[GGA-PBEsol] H-saturated Ge(100)-2×1 (two H per dimer, one on each Ge), band of the N-C stretch of CH2 bonded to C and N (mixed with the rock of CH3 bonded to N; the higher in wavenumber of 2 such; one mode per cell) at the reacting site after the step Ge-H* + Hf(NEtMe)4 → Ge-Hf(NEtMe)3* + HNEtMe, 1.3 nm² surface cell (remark: the product may have lower forms): harmonic frequency = 1241 cm^-1
[r²SCAN] Al3Sc (Pm-3m, cubic), L1₂ structure, superimposed hydrostatic tension of 2 GPa, [100] tension, other stresses relaxed, stress and strain relative to the dilated cell (remark: past the first instability in r2SCAN): lateral strain ε_lat parallel to [010] at 12.5% axial extension = -1.6 %, lateral strain ε_lat parallel to [010] at 15% axial extension = -1.9 %, lateral strain ε_lat parallel to [010] at 17.5% axial extension = -2.2 %, lateral strain ε_lat parallel to [010] at 20% axial extension = -2.4 %, lateral strain ε_lat parallel to [010] at 22.5% axial extension = -2.5 %, lateral strain ε_lat parallel to [010] at 25% axial extension = -2.7 %